Formula & Symmetry & System & Method & Surface energy [J/m²] \\
\hline
4H-zinc sulfide(10-10) slab & P6$_{3}$mc & top layer a half layer of Zn$_{2}$S$_{2}$, then ZnS & DFT (r2SCAN) & 0.68 \\